DFT results

Formula, Space group, System, Theory, Electron work function [eV]
Cr2VMo2O12, Pbcn, (011) surface, r2SCAN, 6.9
orthorhombic AlCoSi(101) slab, Pnma, NM calculation, r2SCAN, 4.2
hexagonal Hf2SbN(0001) slab, P63/mmc, -, r2SCAN, 5.2
tetragonal Ru4WSc3(201) slab, P4/mmm, -, r2SCAN, 4.2
Heusler AlZrPd2(111) slab, -, -, r2SCAN, 4.6
hexagonal HfYB4(0001) slab, P6/mmm, -, r2SCAN, 3.1
tetragonal PaTh3C4(111) slab, P4/mmm, -, r2SCAN+rVV10, 2.2
tetragonal Zr3Sb(110) slab, I-4, -, r2SCAN, 3.4
cubic Al2Pd(110) slab, Fm-3m, -, r2SCAN, 4.5
tetragonal Zn3Sr3CsSi20(110) slab, P42/mmc, -, r2SCAN, 3.4
monoclinic Bi5Ba4As2(102) slab, P2/m, -, r2SCAN+rVV10, 3.7
rhombohedral Co4FeMn3Sb2(11-26) slab, R-3m, -, r2SCAN, 4.2
trigonal Ra2As(01-13) slab, P-3m1, -, r2SCAN+rVV10, 2.2
TiV2Tc2, P4/mmm, (105) surface, r2SCAN, 4.7
tetragonal Ga5CoHf(102) slab, P4/mmm, NM calculation, r2SCAN, 4.3
orthorhombic GaMo4Ta(131) slab, Cmmm, -, r2SCAN, 4.7
hexagonal InSc2N(10-10) slab, P63/mmc, -, r2SCAN, 3.5
monoclinic Al7CuZr4(100) slab, P2/m, -, r2SCAN, 4.1
Ni3Ru2Al6, Immm, "(100) surface, no spin", LDA, 5.0
cubic perovskite MnSrO3(211) slab, -, -, r2SCAN, 4.8
orthorhombic V3C(010) slab, Cmcm, -, r2SCAN, 4.3
TiTe3, P21/m, (10-1) surface, r2SCAN+D4, 4.5
orthorhombic NiCa2Si3(113) slab, Fddd, NM calculation, r2SCAN, 3.4
Pt3Al, P4/mbm, (102) surface, r2SCAN, 5.0
Magnéli phase V8O15(1-10) slab, -, -, r2SCAN, 5.6
PbAl2S3, P-3m1, (0001) surface, r2SCAN, 7.5
orthorhombic RuNi4Pr(041) slab, Cmmm, -, r2SCAN, 3.7
orthorhombic MoTiB3(151) slab, Cmcm, -, r2SCAN, 4.3
cubic BeCu3Mg2(210) slab, P4332, -, r2SCAN, 4.0
orthorhombic TcZrN3(132) slab, Cmcm, -, r2SCAN, 4.3
orthorhombic Ir3GeSi2(021) slab, Pnma, -, r2SCAN, 4.9
RbY4Ge5, Cmcm, (010) surface, r2SCAN, 1.8